{"formula": "Mn2MoO6", "sg": "C2/m", "xc": "r²SCAN+U", "formation energy per atom [eV atom⁻¹]": -1.76}
{"formula": "Tl3CdNi4O14", "sg": "R-3m", "xc": "r2SCAN", "formation energy per atom [eV atom⁻¹]": -0.86}
{"formula": "GeTeS4", "sg": "P1", "xc": "r²SCAN+rVV10", "formation energy per atom [eV atom⁻¹]": -0.16}
{"formula": "MoAuAsS", "sg": "R3m", "xc": "r²SCAN+rVV10", "formation energy per atom [eV atom⁻¹]": -0.28}
{"formula": "Ti2NbSn", "sg": "P4_2/mmc", "xc": "r2SCAN", "formation energy per atom [eV atom⁻¹]": -0.28}
{"formula": "K4TlAgS4", "sg": "I222", "xc": "r2SCAN", "formation energy per atom [eV atom⁻¹]": -0.96}
{"formula": "Sn7Ge3", "sg": "P-1", "xc": "r2SCAN", "formation energy per atom [eV atom⁻¹]": 0.03}
{"formula": "ScPt4Al", "sg": "P4/mmm", "xc": "r2SCAN", "formation energy per atom [eV atom⁻¹]": -1.15}
{"formula": "Mo2Sb3P2", "sg": "P1", "xc": "r²SCAN+rVV10", "formation energy per atom [eV atom⁻¹]": -0.36}
{"formula": "RbFeSiO4", "sg": "P2_1/c", "xc": "r²SCAN+U", "formation energy per atom [eV atom⁻¹]": -2.44}
{"formula": "NdTiTe3", "sg": "P2_1/m", "xc": "r²SCAN+rVV10", "formation energy per atom [eV atom⁻¹]": -1.21}
{"formula": "Co3FeF12", "sg": "P-1", "xc": "r²SCAN+U", "formation energy per atom [eV atom⁻¹]": -2.24}
{"formula": "Ta2MoO7", "sg": "C2/c", "xc": "r²SCAN+U+rVV10", "formation energy per atom [eV atom⁻¹]": -2.83}
{"formula": "LiSr8Ti4Os3O24", "sg": "Pm-3m", "xc": "r²SCAN+U", "formation energy per atom [eV atom⁻¹]": -2.85}
{"formula": "PtIr2O6", "sg": "Pmn21", "xc": "r2SCAN", "formation energy per atom [eV atom⁻¹]": -0.84}
{"formula": "CoPdZrO6", "sg": "P-31m", "xc": "r²SCAN+U", "formation energy per atom [eV atom⁻¹]": -1.64}
{"formula": "Ba3BiSnO4", "sg": "P4/nmm", "xc": "r2SCAN", "formation energy per atom [eV atom⁻¹]": -2.22}
{"formula": "Cu5AlO4", "sg": "P1", "xc": "r2SCAN", "formation energy per atom [eV atom⁻¹]": -1.18}
{"formula": "MgSc3GeN5", "sg": "P3m1", "xc": "r2SCAN", "formation energy per atom [eV atom⁻¹]": -1.48}
{"formula": "MnAl2Si", "sg": "P6_3/mmc", "xc": "r2SCAN", "formation energy per atom [eV atom⁻¹]": -0.19}
{"formula": "BaCo2GeO6", "sg": "Pbcm", "xc": "r²SCAN+U", "formation energy per atom [eV atom⁻¹]": -1.89}
{"formula": "U2TiC2", "sg": "C2/m", "xc": "r2SCAN", "formation energy per atom [eV atom⁻¹]": -0.47}
{"formula": "CoPd2ZrO6", "sg": "C2/c", "xc": "r²SCAN+U", "formation energy per atom [eV atom⁻¹]": -1.67}
{"formula": "MnNbPO2(PO4)", "sg": "P21/c", "xc": "r²SCAN+U+rVV10", "formation energy per atom [eV atom⁻¹]": -2.33}